DFT results

compound; symmetry; case; method; formation energy [eV/atom]; measured
GaSbI; Pnna, No. 52; -; HSE06+D3; -0.2; -
AgP3; I-42d, No. 122; -; r2SCAN meta-GGA; 0.1; AgP3 (phase not stated): formation enthalpy -69.49 kJ/mol
Cr2Co4Ga7; R-3m; -; r2SCAN meta-GGA; -0.2; -
Ti3ScN4; Pm-3m, No. 221; -; r2SCAN meta-GGA; -2.0; -
Y3CN; C2/m, No. 12; -; r2SCAN meta-GGA; -1.0; -
Mo2BeO4; Fd-3m, No. 227; -; r2SCAN+U; -2.0; -
CuAu-ordered GaAs0.5P0.5; -; -; r2SCAN meta-GGA; -0.5; -
LiRu7Rh4; P-6m2; no spin; r2SCAN meta-GGA; 0.0; -
Ta3YLa2O12; C2/c, No. 15; -; r2SCAN meta-GGA; -3.5; -
ZnSi2Te; I-42d, No. 122; -; HSE06+D3; 0.4; -
Ga8NiCo; P4/mmm, No. 123; -; r2SCAN meta-GGA; -0.1; -
wurtzite-stannite CdCu2SiS4; -; -; HSE06 hybrid DFT; -0.7; -
BiAuCaSr; P4/nmm, No. 129; -; r2SCANh; -1.0; -
ZnIr2Ni; I4/mmm, No. 139; -; r2SCAN meta-GGA; 0.0; -
Co3Cm5NbO13; P21, No. 4; -; r2SCAN+U; -2.9; -
Y6C2O2N; P-3m1, No. 164; -; r2SCAN meta-GGA; -1.8; -
MgSi10C10; R3m, No. 160; -; GGA-PBEsol; -0.2; -
ordered CdSe0.75S0.25; P63mc, No. 186; -; r2SCAN meta-GGA; -0.8; -
NiCdO3; R-3, No. 148; -; r2SCAN+U+rVV10; -0.9; -
ScAuSr2O4; I4/mcm, No. 140; -; r2SCAN meta-GGA; -2.7; -
Li5BaYCdBi2Sb2; P3m1; -; r2SCANh; -0.9; -
PdBi; Cmcm; -; r2SCAN+rVV10; -0.3; -
NaCu2ScB2S6; P-3; -; HSEsol; -0.9; -
Al2GeSe; Pmc21, No. 26; -; r2SCAN+rVV10; -0.4; -